Computed values

Ti-Mn-Rh compound Ti3Mn2Rh [P-3m1], (11-21) surface plane; DFT (r2SCAN); E_surf 2.24 J/m²
cubic pyrochlore Sc2Ge2O7, (100) surface plane; DFT (r2SCAN); E_surf 2.25 J/m²
Sb2TeS2 [Pnma], (301) surface plane; r2SCAN+rVV10; E_surf 0.20 J/m²
β-CdIn2Se4 [I-4], (102) surface plane; r2SCAN+rVV10; E_surf 0.62 J/m²
Sr2FeTaO6 [P21/c], (11-1) surface; r2SCAN+U; E_surf 1.30 J/m²
Ag3SbS4 [Pmn2_1], (120) surface plane; DFT (r2SCAN); E_surf 0.17 J/m²
tetragonal tungsten bronze Ba3Ta5O15, (210) surface plane; DFT (r2SCAN); E_surf 1.24 J/m²
Sc-Ni-In compound Sc3Ni2In3 [P-62m], (0001) surface plane, no spin; DFT (r2SCAN); E_surf 1.45 J/m²
half-Heusler ZrCoBi, (210) surface plane, no spin; r2SCAN+rVV10 (remark: may be polar); E_surf 2.03 J/m²
CaCu5-type SrPt5, (20-21) surface plane; DFT (r2SCAN); E_surf 1.59 J/m²
scandium iron boride (ScFeB4) [Pbam], (121) surface plane, no spin; DFT (r2SCAN); E_surf 2.86 J/m²
Ta4C3N [Pm-3m], (100) surface plane; DFT (r2SCAN); E_surf 1.57 J/m²
BaCu4Ge2 [R-3m], (0001) surface; DFT (r2SCAN); E_surf 0.90 J/m²
Zr-Hg compound ZrHg [P4/mmm], (101) surface plane; DFT (r2SCAN); E_surf 1.36 J/m²
calcium nickel germanide (Ca3Ni4Ge4) [I-43m], (411) surface plane, no spin; DFT (r2SCAN); E_surf 1.22 J/m²
scandium gallium antimonide (Sc5Ga2Sb) [Cmcm], (110) surface plane; r2SCAN+rVV10; E_surf 1.51 J/m²
hafnium tungsten silicide (HfWSi) [P-62m], (11-20) surface plane; DFT (r2SCAN); E_surf 2.54 J/m²
Pd-Pt-Bi compound PdPtBi2 [P-3m1], (10-10) surface plane; DFT (r2SCAN); E_surf 0.68 J/m²
CsCl-type TmIr, (110) surface plane; DFT (r2SCAN); E_surf 1.73 J/m²
Zn2GeSiP4 [I-4], (110) surface plane; DFT (r2SCAN); E_surf 0.94 J/m²
zinc tin bismuth arsenide (ZnSnBiAs) [R3m], (01-12) surface plane; r2SCAN+rVV10; E_surf 0.48 J/m²
BaPd6Ga4 [P-6m2], (10-11) surface; DFT (r2SCAN); E_surf 1.09 J/m²
Ag8Cd4Ge3NbTe12Se4 [Cm], (11-2) surface plane; r2SCAN+rVV10; E_surf 0.39 J/m²
GaAsO4 [C2221], (110) surface; DFT (r2SCAN); E_surf 0.81 J/m²
rubidium gadolinium bromide (Rb3GdBr6) [C2], (11-1) surface plane; r2SCAN+rVV10; E_surf 0.21 J/m²
Cd2Si2Sb3P [C2], (001) surface plane; DFT (r2SCAN) (remark: may be polar); E_surf 0.64 J/m²
Fe7Co [Im-3m], (411) surface; DFT (r2SCAN); E_surf 2.67 J/m²
gadolinium rhodium telluride (GdRhTe) [F-43m], (331) surface plane; DFT (r2SCAN) (remark: may be polar); E_surf 1.09 J/m²
Ti-Pd-Cu compound TiPdCu2 [Pmmn], (010) surface plane; DFT (r2SCAN); E_surf 1.83 J/m²
magnesium mercury selenide (Mg2HgSe3) [Cmc2_1], (110) surface plane; r2SCAN+rVV10; E_surf 0.43 J/m²
Ag2CdGeTeSe3 [Cm], (221) surface plane; r2SCAN+rVV10; E_surf 0.43 J/m²
BaSr7Al12O24Se2 [R3m], (11-20) surface; DFT (r2SCAN); E_surf 1.21 J/m²